Computed values

A neutral $\mathrm{V_{Sn}}$ center (site 3 of 3) in ordered Sn$_{0.5}$Ge$_{0.5}$S$_{0.125}$Se$_{0.875}$ [Pm, #6] (32-atom cell, from the pure elements) was studied in DFT-HSE06 (remark: doubtful: it includes the strain energy of another functional's geometry), where its formation enthalpy equals 1.64 eV.
Within DFT-r2SCAN, Ag substituting for Ni in VNi [P4/nmm] (1 in 16) is found to have a substitution energy E$_{sub}$ of 1.66 eV.